First-principles data

PBEsol on HSE06 geometries run on Si4O5N2 on Si(001), O vacancy (charge 0; 4.7 Å into the amorphous Si4O5N2 from the interface; nearest its centre are Si at 1.4 Å, Si at 1.4 Å and O at 2.4 Å) in a stack (remark: atoms' shifts narrowly missed their lab check; one small model of the interface) finished: defect-induced ΔE_B(Si 2p) (initial state, one atom 3.7 Å from the defect center, higher of 2 distinct values there) = 0.09 eV, defect-induced Si 2p XPS binding energy shift in the initial-state approximation, averaged over 2 atoms located 3.8 Å from the center of the defect = 0.03 eV, initial-state N 1s binding energy shift due to the defect, for a single atom 3.8 Å from the defect centre = -0.03 eV